We ran optB88-vdW on CaAgSeCl (space group R-3m) (remark: doubtful: it relaxed to a cell whose proportions differ from the given one's by over 8%) and found that its E$_f$ is -1.7 eV per atom. When WNi$_6$Zn (space group P4/mmm) (biaxially strained by +2% in the (001) plane, cell otherwise fixed) is calculated with DFT (r2SCAN), the lowest optical-branch frequency at the BZ center (negative for an imaginary mode) is 128.6 cm^-1. When IrRhZnAl (space group F-43m) (-1.6% biaxial strain parallel to (110)) is calculated with hybrid DFT (HSE06), the lowest optical-branch frequency at the BZ center (negative for an imaginary mode) is 187.5 cm^-1. We ran v2-sregTM on TiPt2Se4Te2 (space group P-3m1) (+1% uniaxial strain along [11-20]) and found that its density of states within about 0.2 eV of the Fermi energy is 0.346 states/eV per atom, its spin polarisation in the vicinity of the Fermi level is 52.82 % and its max. atomic spin moment m$_s$ is 0.242 μB. We ran DFT (r2SCAN) on RbNaZnS$_2$ (space group C2/c) and found that its E$_f$ is -1.2 eV per atom. We ran DFT-LDA on ScPt$_2$Ga (space group P6$_3$/mmc) (remark: doubtful: it includes the strain energy of another functional's geometry) and found that its E$_f$ is -1.0 eV per atom. When K3ScBr6 (space group C2/m) is calculated with DFT (r2SCAN) (remark: doubtful), the hole conductivity effective mass (directional harmonic mean) is 5.205 m_0. We ran DFT-LDA on half-Heusler LuNiSb and found that its calculated minimum direct energy gap is 1.299 eV.